Computed values

Q: What does rev-vdW-DF2 give for MoOCl3* dissociation to MoOCl2* + Cl* on Cl/Mo(110) with an initial coverage of 8.0 Cl atoms/nm² (1.12 nm² cell) (remark: this method missed its lab check on clean surfaces' barriers; the layer rearranges into a higher form than its reference, and a lower one may exist; the barrier may be too high, as the path starts above the reactants' lowest state)?
A: The forward activation barrier from the adsorbed reactant is 0.93 eV.

Q: What does r2SCAN+rVV10//rev-vdW-DF2 give for dissociation of adsorbed Ir(acac)(CO)2 into adsorbed Ir(acac)(CO) and CO on Ir(211) holding 5.5 H adatoms per nm² (1.82 nm² cell, acac: acetylacetonate) (remark: the same calculation in rev-vdW-DF2 missed its lab check on clean surfaces' barriers; an adsorbed state may be short-lived)?
A: The forward activation barrier from the adsorbed reactant is 0.00 eV.

Task: estimate the optB88-vdW//rev-vdW-DF2 result for H loss from SiHCl3* to give SiCl3* and H* on the Si-terminated (112) facet of tetragonal-phase WSi2 already carrying 8.0 Cl adatoms per nm² (1.24 nm² cell) (remark: the same calculation in rev-vdW-DF2 missed its lab check on clean surfaces' barriers; the surface itself rearranges; the layer rearranges into a lower form than its reference; counts from the reactant's rearranged layer; the top may be too high, as its layer is in a higher form than the reactant's; may include a further rebuilding of the surface).
Answer: forward activation barrier from the adsorbed reactant 3.22 eV

Task: estimate the RPBE//rev-vdW-DF2 result for decomposition of SiH3N(CH3)2* to N(CH3)2* + SiH3* on C54-structured TiSi2(111) with Si termination and a precoverage of 5.9 I/nm² (1.36 nm² cell) (remark: an adsorbed state may be short-lived; the layer has a lower arrangement that the search missed; the surface itself rearranges; the reactant is unbound in this method, so this means little).
Answer: forward activation barrier from the adsorbed reactant 1.51 eV

Q: What does RPBE//rev-vdW-DF2 give for the reaction Rh(CH2CHCHCH2)(Cp)* → Rh(CH2CHCHCH)(Cp)* + H* on Rh(111) precovered with 7.6 CO per nm² (1.57 nm² cell) (remark: an adsorbate's ring lies on the surface, and has nearly left its metal; only an estimate, as no saddle converged; the reactant is unbound in this method, so this means little)?
A: The forward activation barrier from the adsorbed reactant is 0.99 eV.

Q: What does r2SCAN+rVV10//rev-vdW-DF2 give for CH2OH(ads) → HCHO(ads) + H(ads) on Al/Cu-terminated η2-CuAl(001) in the b < c < a axis setting (remark: the same calculation in rev-vdW-DF2 missed its lab check)?
A: The forward activation barrier from the adsorbed reactant is 0.79 eV.

Q: What does r2SCAN+rVV10//rev-vdW-DF2 give for decomposition of surface-bound Co(CO) to Co* and CO* on Si-terminated CoSi2 (111) (remark: the same calculation in rev-vdW-DF2 missed its lab check; the barrier may be too low, as DFT didn't follow the whole path)?
A: The forward activation barrier from the adsorbed reactant is 1.36 eV.

Q: What does RPBE//rev-vdW-DF2 give for the reaction Ni(Cp)* → Ni* + (Cp)* on Ni/Si-terminated NiSi(010) (axes b < a < c)?
A: The forward activation barrier from the adsorbed reactant is 0.81 eV.

Task: estimate the r2SCAN+rVV10//rev-vdW-DF2 result for H2* → 2 H* on Al-terminated Al3Ti(110) with 17.1 Al atoms per nm² preadsorbed (1.4 nm² cell) (remark: the same calculation in rev-vdW-DF2 missed its lab check on clean surfaces' barriers; DFT didn't follow the whole path).
Answer: forward activation barrier from the adsorbed reactant 1.06 eV, reverse barrier referenced to the products adsorbed separately 1.07 eV and ETS − E(gas-phase reactant) 1.02 eV

Task: estimate the optB88-vdW//rev-vdW-DF2 result for HCOOH* dissociation into HCO* and OH* on Pt(111) (remark: the same calculation in rev-vdW-DF2 missed its lab check).
Answer: forward activation barrier from the adsorbed reactant 0.84 eV and ETS − E(gas-phase reactant) 0.20 eV

Q: What does rev-vdW-DF2 give for the reaction Ru(Me-amd)2(CO)2* → Ru(Me-amd)2(CO)* + CO* on Ru(0001) precovered with 7.5 O per nm² (1.59 nm² cell, Me-amd: N,N'-dimethylacetamidinate) (remark: this method missed its lab check on clean surfaces' barriers; the barrier may be far too high, as the path may not begin at the reactant's lowest pose)?
A: The forward activation barrier from the adsorbed reactant is 0.78 eV and the ETS − E(gas-phase reactant) is -2.73 eV.

Task: estimate the rev-vdW-DF2 result for the reaction Hf(N(CH3)2)3* → Hf(N(CH3)2)2* + N(CH3)2* on Si-terminated HfSi(210) (axes b < c < a) (remark: this method missed its lab check; the saddle has no imaginary mode on a rigid slab).
Answer: forward activation barrier from the adsorbed reactant 1.38 eV

Task: estimate the rev-vdW-DF2 result for the reaction Ru(Me-amd)2(CO)* → Ru(Me-amd)(CO)* + Me-amd* on Al/Ru-terminated RuAl(110) (Me-amd: N,N'-dimethylacetamidinate) (remark: this method missed its lab check).
Answer: forward activation barrier from the adsorbed reactant 0.63 eV

Q: What does optB88-vdW//rev-vdW-DF2 give for the reaction Hf(NH2)Cp2Cl* → HfCp2(NH)Cl* + H* on Hf/N-terminated HfN(100) (remark: the same calculation in rev-vdW-DF2 missed its lab check)?
A: The forward activation barrier from the adsorbed reactant is 1.54 eV.

Q: What does rev-vdW-DF2 give for the reaction CH3CH2CH3* → CH3CHCH3* + H* on Si/Ti-terminated Ti5Si3(0001) (remark: this method missed its lab check; the program warned about an electronic state)?
A: The forward activation barrier from the adsorbed reactant is 0.33 eV and the ETS − E(gas-phase reactant) is -0.15 eV.

Q: What does r2SCAN+rVV10//rev-vdW-DF2 give for O loss from MoO2Br2* to give MoOBr2* and O* on the Si-terminated (112) facet of tetragonal-phase MoSi2 already carrying 6.5 Br adatoms per nm² (1.24 nm² cell) (remark: the same calculation in rev-vdW-DF2 missed its lab check on clean surfaces' barriers; the surface itself rearranges; it may split as it lands; the layer has a lower arrangement that the search missed; the saddle has no imaginary mode on a rigid slab)?
A: The forward activation barrier from the adsorbed reactant is 1.29 eV.